formula  symmetry  functional  reflectance at 450 nm [%]  reflectance at 550 nm [%]  reflectance at 633 nm [%]  reflectance at 650 nm [%]
NiAu₅Zn₆  Immm  r2SCAN  62  58  70  72